Crystal, Symmetry, System, Method, Remark, Result
bare (0001)-oriented ruthenium surface, -, "I atom (bonded to C, and to 3 Ru of the surface) of intact adsorbed EtI, adsorption density 0.99 nm⁻²", RPBE ΔSCF on r²SCAN+rVV10 geometries, "its lab check passed, but had no case like this; at best metastable, as a reacted form is lower", "core-level I 3d5/2 binding energy (from the Fermi level, calibrated to one measured line) 620.64 eV"
Si3N4 on polar Al0.25Ga0.75N surfaces, -, N atom (bonded to 3 Si at 1.69 to 1.76 Å; 1.6 Å into the amorphous Si3N4 from the interface at the N face (000-1) of Al0.25Ga0.75N) in a stack, r²SCAN ΔSCF on HSE06 geometries, atoms' shifts narrowly missed their lab check; one small model of the interface; includes this model's interface dipole, core-level N 1s binding-energy shift (relative to the mean line inside the Al0.25Ga0.75N) 0.25 eV
zinc-blende InAs, F-43m, interstitial Pd, r²SCAN+rVV10 with HSE06 band edges, a lower state may be missing; a further charge may be stable; this method missed its lab check, only stable charge 0.00 e
HZO, "Pc, no. 7", "Si replacing Hf adjacent to the O self-interstitial, polar orthorhombic phase, Hf and Zr in alternate (001) planes, charge 0, C1 symmetry, atom: the defect's O, with 1 O, 1 Si and 1 Zr as neighbours", r2SCAN, the structure may be metastable in r2SCAN, "on-site force constant (stiffest axis, with all other atoms held) 37.1 eV/Å²; on-site force constant (middle axis, with all other atoms held) 17.2 eV/Å²; on-site force constant (softest axis, with all other atoms held) 4.52 eV/Å²"
amorphous SiO2 surface with an OH density of 4.1 nm⁻², -, "reaction O-[C5H13O2Si]* + MoF6 → O-MoF5* + [C5H13O2Si]F at a full inhibitor layer of trimethoxy(propyl)silane (bound by Si(nPr)(OMe)3 + H* → SiC5H13O2* + CH4O; 2.8 per nm²), slab cell with a surface area of 1.45 nm²", HSE06-D3(BJ)//r²SCAN+rVV10, not checked against measurements; an unconfirmed saddle; one patch of a glass that a learned potential made; the slab has a lower form, transition-state energy (relative to the separated reactants) 1.35 eV; activation barrier (from the adsorbed state) 1.62 eV
amorphous In-Zn-O with In:Zn = 1:1, -, "O atom (neighbours In at 2.11 Å (which has 5 O), In at 2.30 Å (6 O), In at 2.31 Å (6 O), Zn at 2.45 Å (5 O)), defect-free, melt-quenched sample 2, broadened by 1 eV, energy scale aligned to the experimental peak of ZnO", r²SCAN with a full core hole, not checked against measurements; a learned potential made the glass, peak cross-section of the O K-edge absorption (1st of 2 peaks) 0.99 Mb; peak cross-section of the O K-edge absorption (2nd of 2 peaks) 0.92 Mb
niobium, "Im-3m, no. 229", substitutional Sb on the Nb site at the maximum of the generalized stacking fault energy (GSFE) curve for 1/2[1-11] slip on the (110) plane, r2SCAN, -, Bader charge of Sb (on the site nearest the fault plane) -1.08 e; distance from Sb to its nearest atom (on the site nearest the fault plane) 2.863 Å; Bader charge of Sb (far from the fault) -1.08 e; distance from Sb to its nearest atom (far from the fault) 2.928 Å; relaxation volume (far from the fault) 2.5 Å³
an adlayer of OH on Si-terminated IrSi(011) (axes b < a < c), -, 1.57 nm² cell, r²SCAN+rVV10//rev-vdW-DF2, not checked against measurements; the surface itself rearranges; at best metastable in rev-vdW-DF2, "mean formation energy per adsorbate (12.7 per nm², against H2O(g) and H2(g)) -0.70 eV"
one additional O atom incorporated in an amorphous Ta4N5 matrix, -, "one cell, most stable site, distances to neighboring Ta atoms 1.96, 2.12 and 2.14 Å, without ZPE correction", PBEsol on rescaled r²SCAN geometries, "not checked against measurements; a most stable site has a host atom moved to another place, and a lower one may have been missed; a learned potential made the glass", "solution energy at the most stable site (per atom, from triplet O2 gas) -4.32 eV"
dissociation of gaseous C2H5F into CH2F and CH3, -, parent molecule: fluoroethane, CCSD(T)//ωB97X-D3(BJ), not checked against measurements, bond dissociation energy at 0 K 3.91 eV
monoclinic gallium oxide, -, "As replacing O, O site, CN = 3 (Ga), d_avg = 1.87 Å, M = 1 μB (q = +2), 0 μB (q = +1), metastable at q = +2", r2SCAN, "one charge is never the lowest (negative U); the carrier changes its orbital on the way; such barriers missed their lab check, and real ones can be far lower", classical capture barrier from the configuration-coordinate curves (electron capture at charge +2) 0.43 eV; Marcus capture barrier (electron capture at charge +2) 0.69 eV
β-Si3N4(0001) with 6.0 NH2 and 6.0 NH per nm², -, "band of the symmetric Si-Cl stretch of Cl bonded to Si (mixed with the skeletal bend at Si bonded to C, two Cl and N; one mode per cell) at the reacting site after the step N-H* + Si(nPr)Cl3 → N-Si(nPr)Cl2* + HCl, 1.5 nm² cell", rev-vdW-DF2, "not checked against measurements; the product may have lower forms; less sure, as it couples to atoms that were held", "infrared intensity (per cell, field normal to the surface) 6.9 km/mol"
reaction SiCl2OC(CH3)(CHC(CH3)(O))* → SiClOC(CH3)(CHC(CH3)(O))* + Cl* on Ni/Si-terminated NiSi(010) (axes b < a < c), -, -, harmonic transition-state theory on optB88-vdW//rev-vdW-DF2, the same calculation in rev-vdW-DF2 missed its lab check on barriers, "log10 of the forward rate constant in s⁻¹ (200 °C) 12.2; log10 of the forward rate constant in s⁻¹ (300 °C) 12.2; log10 of the forward rate constant in s⁻¹ (400 °C) 12.3; log10 of the backward rate constant in s⁻¹ (300 °C, per site at unit coverages) 6.7"
bixbyite In2O3, Ia-3, "vacancy of In, charge 0, spin 1/2, on the In site with 6 O at a mean 2.19 Å, about C2 symmetry, nucleus: O with 4 In at 2.16 to 2.23 Å, 2.78 Å from the atom with the most spin, mean of 2 alike", DD-PBE0 on HSE06 geometries, -, isotropic ¹⁷O hyperfine coupling a -4.67 MHz; axial ¹⁷O hyperfine coupling b (A∥ = a + 2b) -3.23 MHz; quadrupole coupling eQVzz/h of ¹⁷O -1.14 MHz; net spin on the atom (in its Voronoi cell) 0.017 electrons
interstitial H in a-InGaZnO4 cooled at a rate of 270 K ps⁻¹, -, "sample #1 (168 atoms), Fermi level at the CBM, relative to ½H2", HISS, a learned potential made the glass; not checked against measurements, "formation energy at the most stable site (charge +1) -0.65 eV; formation energy at the most stable site (charge -1, counting only the hydride at -1) 0.30 eV; formation energy at the most stable site (charge -1, as a hydroxyl beside two trapped electrons) -0.10 eV"
Bi(OtBu)3 adsorbed on bare Cu(111), -, "coverage 0.67 per nm², intact", r²SCAN+rVV10, -, shortest bond from adsorbate Bi to surface Cu 2.53 Å; shortest bond from adsorbate O to surface Cu 2.02 Å; largest change in Bi-O bond length on adsorption 0.266 Å
gas-phase dissociative ionization e⁻ + V(NMe2) → V⁺ + NMe2 + 2 e⁻, -, -, B2GP-PLYP-D3(BJ)//ωB97X-D3(BJ), not checked against measurements, thermochemical threshold energy at 0 K 9.48 eV
amorphous In-Ga-Zn-O (In:Ga:Zn = 4:1:1), -, "O atom (bonded to 4 In; 3.44 Å from the defect) at an O vacancy holding one H (charge -1; as H on metal; the missing O was bonded to 1 In and 2 Ga; nearest metals Zn at 1.7 Å, In at 1.8 Å, In at 2.3 Å, In at 2.4 Å and Ga at 3.5 Å)", LAK on r²SCAN geometries, "such values missed their lab check; a learned potential made the glass; metals trap two of the electrons, and in HSE06 such forms are almost never as stable as charge +1", quadrupole coupling C_Q of ¹⁷O 0.68 MHz
"aqueous conversion of [Ge(H2PO4)(OH)3(H2O)] (trigonal bipyramidal, singlet, ligand bound by 1 phosphoryl O, protonated at phosphoryl O ×2) to [Ge(H2PO4)(OH)3(H2O)2] (octahedral, singlet, ligand bound by 1 phosphoryl O, protonated at phosphoryl O ×2)", -, "balanced by liquid water; ligand, in any protonation state: phosphate", r²SCAN-D4/SMD//B3LYP-D4 with no outer waters, not checked against measurements, standard Gibbs energy change at 25 °C 20.0 kJ/mol
reaction Rh(acac)(cod)* → Rh(acac)* + cod* on Rh(211), -, "acac: acetylacetonate, cod: 1,5-cyclooctadiene", optB88-vdW//rev-vdW-DF2, this method puts whole depositions too far uphill, reaction energy (each species adsorbed separately) -1.07 eV
clean W-terminated WC(0001) surface with an adsorbed Ru_2 cluster, -, energetically best arrangement flat on the substrate, r²SCAN+rVV10, -, shortest Ru-Ru distance within the cluster 2.90 Å; shortest distance to a surface W atom 2.39 Å; net Bader charge on the cluster -1.16 e; net Hirshfeld spin moment on the cluster 0.0 μB; adhesion energy against the free cluster frozen in this shape (positive if bound) 10.68 eV
bare RuAl(110) surface, -, "surface Al atom (bonded to 6 Ru and 4 Al, and to Cl of the adsorbate; level with the adsorbate-free surface's top heavy atom) beside reacted AlMeCl2 (split into CH3AlCl (on Ru) and Cl (on Al and Ru)), adsorption density 1.00 nm⁻²", r²SCAN ΔSCF on r²SCAN+rVV10 geometries, "its lab check passed, but had no case like this; other products may be lower", core-level Al 2p3/2 binding-energy shift (relative to the substrate's own line) 0.82 eV; initial-state part of the Al 2p3/2 shift (relative to the substrate's own line) 0.88 eV; final-state (screening) part of the Al 2p3/2 shift (relative to the substrate's own line) -0.06 eV
the aqueous cleavage of the Si-N bond of Si(NHSiH3)2(OH)-NHSiH3 (a cluster model of silicon nitride) by water (helped by ethylenediamine), -, "3 further explicit waters, etchant at 1 mol/L, an alternative to the lowest path found, associative path", r²SCAN-D4/SMD//B3LYP-D4, this method missed its lab check; ωB97M-V's Si-N barriers are far below those from measured etch rates, Gibbs energy barrier at 25 °C (largest rise from the reactants or any minimum reached first) 52.2 kJ/mol
Cl-terminated Si(001)-(2×1), -, "reaction P(SiH3)3(g) + Cl* → P(SiH3)2* + SiH3Cl(g) (exchange with a surface group; the two bonds swap partners) at a surface Ge atom next to Si, lateral cell area of 2.36 nm²", RPBE//r²SCAN+rVV10, not checked against measurements; includes a rearrangement after desorption, desorption energy of the gaseous product -1.53 eV